4-formula-unit SrTiO3 perovskite supercell with 1 Zr substituted for Ti, film orientation: (001), biaxial strain: +1%, SG: P1, axes: pseudocubic, a ≤ b; DFT-LDA (remark: the same calculation in r2SCAN+rVV10 missed its lab check; for one orientation of the dopants; the cell is polar, so this may be a frozen ferroelectric's response; r2SCAN+rVV10 missed a lab check of how strain shifts anatase's soft mode; omits the quantum motion that keeps real SrTiO3 non-polar); soft-mode frequency ωs in the a direction 164 cm^-1; soft-mode frequency along the b axis 47 cm^-1; soft phonon frequency for polarization along c 154 cm^-1; relative weight of the soft mode in the phonon part of the permittivity (E ∥ a) 0.11; b-axis soft-mode contribution normalized to the b-axis ionic dielectric constant 0.15; soft-mode fraction of the ionic dielectric constant along c 0.12
Ca/F co-substituted rutile TiO2 (1 Ti-site Ca and 2 O-site F per 16 f.u.), lowest in energy of the arrangements tried, relaxed to σij = 0, P1 space group, indexed on the ideal rutile cell with a ≤ b; GGA-PBEsol (remark: the same calculation in r2SCAN+rVV10 missed its lab check; the rutile cell can't hold a distortion that may lower it; undoped rutile TiO2 comes out much too soft); soft-mode frequency ωs in the a direction 56 cm^-1; soft-mode frequency along the b axis 56 cm^-1; soft phonon frequency for polarization along c 59 cm^-1; relative weight of the soft mode in the phonon part of the permittivity (E ∥ a) 0.25; b-axis soft-mode contribution normalized to the b-axis ionic dielectric constant 0.32; soft-mode fraction of the ionic dielectric constant along c 0.30
anatase-type TiO2, (112) epilayer, biaxial strain -0.5%, SG C2/c, parent anatase axes, a ≤ b; DFT-LDA (remark: the same calculation in r2SCAN+rVV10 missed its lab check; r2SCAN+rVV10 missed a lab check of how strain shifts anatase's soft mode); soft-mode frequency ωs in the a direction 240 cm^-1; soft-mode frequency along the b axis 240 cm^-1; soft phonon frequency for polarization along c 349 cm^-1; relative weight of the soft mode in the phonon part of the permittivity (E ∥ a) 0.39; b-axis soft-mode contribution normalized to the b-axis ionic dielectric constant 0.39; soft-mode fraction of the ionic dielectric constant along c 1
rutile-phase TiO2 containing 2 Al in place of Ti and 1 vacant O site per 16 formula units, film orientation: (110), strain: 50% of that for lattice match to MoO2, configuration: lowest-energy found, space group: Cm, axes: ideal rutile (a ≤ b); r2SCAN+rVV10 (remark: this method missed its lab check; the rutile cell can't hold a distortion that may lower it; for one orientation of the dopants; the cell is polar, so this may be a frozen ferroelectric's response; r2SCAN+rVV10 missed a lab check of how strain shifts anatase's soft mode; undoped rutile TiO2 comes out much too soft); soft-mode frequency ωs in the a direction 69 cm^-1; soft-mode frequency along the b axis 69 cm^-1; soft phonon frequency for polarization along c 79 cm^-1; relative weight of the soft mode in the phonon part of the permittivity (E ∥ a) 0.31; b-axis soft-mode contribution normalized to the b-axis ionic dielectric constant 0.31; soft-mode fraction of the ionic dielectric constant along c 0.41
rutile TiO2 with 2 Al for Ti and 1 O vacancy in 8 formula units, lowest arrangement found, stress-free, space group Cm, the ideal rutile cell's axes a ≤ b; DFT-LDA (remark: the same calculation in r2SCAN+rVV10 missed its lab check; a lower form of the rutile cell exists; undoped rutile TiO2 comes out much too soft); soft-mode frequency ωs in the a direction 271 cm^-1; soft-mode frequency along the b axis 271 cm^-1; soft phonon frequency for polarization along c 125 cm^-1; relative weight of the soft mode in the phonon part of the permittivity (E ∥ a) 0.11; b-axis soft-mode contribution normalized to the b-axis ionic dielectric constant 0.11; soft-mode fraction of the ionic dielectric constant along c 0.13
perovskite SrCeO3, stress-free, space group Pnma, pseudocubic axes a ≤ b ≤ c; GGA-PBEsol (remark: the same calculation in r2SCAN+rVV10 missed its lab check); soft-mode frequency ωs in the a direction 72 cm^-1; soft-mode frequency along the b axis 133 cm^-1; soft phonon frequency for polarization along c 133 cm^-1; relative weight of the soft mode in the phonon part of the permittivity (E ∥ a) 0.42; b-axis soft-mode contribution normalized to the b-axis ionic dielectric constant 0.11; soft-mode fraction of the ionic dielectric constant along c 0.11
perovskite polymorph of SrTiO3, film orientation (001), biaxial strain -0.5%, space group Cm (No. 8), pseudocubic frame with a ≤ b; GGA-PBEsol (remark: the same calculation in r2SCAN+rVV10 missed its lab check; functionals disagree on whether it's polar; the cell is polar, so this may be a frozen ferroelectric's response; its symmetry isn't settled; r2SCAN+rVV10 missed a lab check of how strain shifts anatase's soft mode; omits the quantum motion that keeps real SrTiO3 non-polar); soft-mode frequency ωs in the a direction 41 cm^-1; soft-mode frequency along the b axis -18 cm^-1; soft phonon frequency for polarization along c 66 cm^-1; relative weight of the soft mode in the phonon part of the permittivity (E ∥ a) 0.16; b-axis soft-mode contribution normalized to the b-axis ionic dielectric constant 0.97; soft-mode fraction of the ionic dielectric constant along c 0.10
perovskite polymorph of NaTaO3, (001) film at +3% biaxial strain, space group Cc, pseudocubic axes a ≤ b; r2SCAN+rVV10 (remark: this method missed its lab check; the cell is polar, so this may be a frozen ferroelectric's response; r2SCAN+rVV10 missed a lab check of how strain shifts anatase's soft mode; the soft mode is very sensitive to the pseudopotentials); soft-mode frequency ωs in the a direction 75 cm^-1; soft-mode frequency along the b axis 75 cm^-1; soft phonon frequency for polarization along c 56 cm^-1; relative weight of the soft mode in the phonon part of the permittivity (E ∥ a) 0.42; b-axis soft-mode contribution normalized to the b-axis ionic dielectric constant 0.45; soft-mode fraction of the ionic dielectric constant along c 0.13